Task: estimate the RPBE ΔSCF on r²SCAN+rVV10 geometries result for a surface Ni atom (bonded to 6 Al and 4 Ni, and to Br of the adsorbate; 0.2 Å below the adsorbate-free surface's top heavy atom; one of 2 alike) beside adsorbed atomic Br on bare NiAl (110) substrate (adsorbate coverage of 1.08 per nm²) (remark: its lab check passed, but had no case like this).
Answer: Ni 2p3/2 core-electron binding energy (CEBE) from EF on a scale anchored to one measured line 852.49 eV and Ni 2p3/2 CLS relative to the substrate component -0.38 eV

Q: What does RPBE ΔSCF on r²SCAN+rVV10 geometries give for a surface Ni atom (bonded to 4 Si, and to C of the adsorbate; 0.3 Å above the adsorbate-free surface's top heavy atom) beside reacted Ni(CO)4 (split into C3NiO3 (on Ni and Si) and CO (on Ni)) on bare NiSi (010) substrate (Pnma axes, b < a, c) (adsorbate coverage of 0.89 per nm²) (remark: its lab check passed, but had no case like this; the thin slab distorts; the surface is metastable, as it has a lower form; its calibration, in a metal, may not carry over; other products may be lower)?
A: The Ni 2p3/2 core-electron binding energy (CEBE) from EF on a scale anchored to one measured line is 853.62 eV.